According to PET-OMat-S (machine-learned potential), AuPd2CuSn2 (space group P3m1) has an elastic constant C11 of 145.3 GPa, an elastic constant C12 of 101.7 GPa, an elastic constant C13 of 80.79 GPa, an elastic constant C33 of 137.5 GPa and an elastic constant C44 of 0.34 GPa.